First-principles data

Within HSE06-D3(BJ)//r²SCAN+rVV10, the reaction Hf(NEtMe)4 → Hf(NEtMe)3* + NEtMe* (dissociative adsorption) on bare ZrO2(-111) slab of the monoclinic polymorph (cell cross-section 1.33 nm² parallel to the surface) (remark: not checked against measurements) is found to have a ΔE_rxn from the separated reactants to the product of -3.24 eV and a reaction energy relative to the separated reactants, product at the best site found of -4.34 eV.
Within DD-r²SCAN, C replacing O in β-Ga2O3 (at the O site with 3 Ga neighbors (average distance 1.91 Å), spin moment 1 μB in the +3 charge state and 0 μB in the +2 charge state, with the +2 charge state in a metastable structure) (remark: it has rearranged away from the named sites; one charge is never the lowest (negative U); the host also self-traps holes; such values missed their lab check) is found to have a 0 K emission peak width (FWHM) for capture of a VBM hole by the +2 charge state of 0.55 eV.
Be-substituted wurtzite ZnO (8.33% cation-site substitution) ((0001)-oriented film at +1% biaxial strain, single Zn44Be4O48 special quasirandom structure) was studied in GGA-PBEsol (remark: not checked against measurements), where its electromechanical coupling factor kt² equals 8.3 %.
The reaction AlMe2(OiPr) → C5H12AlO* + H* (by C-H scission, on the surface's metal atoms; AlMe2(OiPr) = isopropoxodimethylaluminium) on bare TiN(100) (1.16 nm² cell) was studied in optB88-vdW//r²SCAN+rVV10 (remark: r2SCAN+rVV10 missed its lab check on barriers), where its barrier height measured from the adsorbed state equals 1.93 eV and its apparent barrier (transition state vs. separated reactants) equals -0.72 eV.